First-principles data

Q: What does DFT-PBEsol give for Co2S3 (R-3c)?
A: The density is 5.271 g/cm³, the mean distance to the nearest neighbour is 2.193 Å, the lattice constant a is 5.617 Å, the lattice constant c is 14.81 Å and the mean distance from the Co site to its 6 nearest neighbours is 2.228 Å.
As measured, Co2S3 (Fd-3m) has a density of 4.897 g/cm³.

Q: What does MACE-MPA-0+D3(BJ) (machine-learned potential) give for Cs2Sr2STe2 (C2/m)?
A: The shear modulus (Hill average) is 7.64 GPa, the Young's modulus (Hill average) is 20.04 GPa, the Poisson's ratio (Hill average) is 0.312, the longitudinal speed of sound in a polycrystal is 2.716 km/s, the transverse speed of sound in a polycrystal is 1.420 km/s and the elastic Debye temperature is 132.3 K.

Q: What does GW (G0W0@r²SCAN) give for monoclinic Ag6AsPSe8 (Pm) (remark: doubtful: the cells may differ in a second way, such as a distortion that only some of them made, so their differences needn't come from the stated change)?
A: The calculated band gap is 1.05 eV.

Q: What does PET-MAD-S 1.6 (machine-learned potential) give for rhombohedral zirconium tungsten titanium carbide (Zr2WTi2C5) (R-3m) (R-3m atomic arrangement with 0% mixed pairs)?
A: The volume is 11.3 Å³/atom.

Task: estimate the PET-MAD-S 1.6 (machine-learned potential) result for tetragonal tin zinc selenide (SnZn4Se5) (I-4m2).
Answer: lowest optical phonon at the zone centre (negative if imaginary) -33.05 cm⁻¹

Task: estimate the DFT (LDA) result for triclinic C10H24Cu2N4O8 (P-1) (pressurized to 2 GPa) (remark: not the ground state; doubtful).
Answer: electron effective mass 2.30 m_e

Task: estimate the DFT-r2SCAN result for tetragonal vanadium nickel silicide (VNi2Si3) (I-42d).
Answer: calculated band gap 0.00 eV

Q: What does PET-OMat-S (machine-learned potential) give for tetragonal Co-Pd-Pt-Ru compound Co4Pd4PtRu4 (I4/m) (remark: without LO-TO splitting)?
A: The highest zone-center phonon is 238 cm-1.

Task: estimate the HSE06+BSE result for rhombohedral SiNH6F (R3m) (pressurized to 1 GPa).
Answer: binding energy of the lowest direct exciton 1.148 eV, energy of the lowest bright exciton 5.797 eV, onset of strong absorption (10 per μm) 5.772 eV, reflectance at 589 nm 6.185 % and refractive index at 589 nm 1.662

Q: What does DFT-r2SCAN give for monoclinic scandium gold silicide (Sc3Au2Si4) (C2/m)?
A: The mean distance from the Au site to its 3 nearest neighbours is 2.424 Å.

Task: estimate the PBEsol+D3(BJ) result for monoclinic C6H2F4O2 (P2_1/c) ((010) biaxial strain, ε = +3%).
Answer: calculated smallest direct gap 2.842 eV

Task: estimate the SevenNet-0 (machine-learned potential) result for PbSiO3 (P2/c).
Answer: formation energy -2.22 eV/atom
When PbSiO3 (P2/c) is measured, the formation enthalpy is -273.5 kcal/mol (alamosite).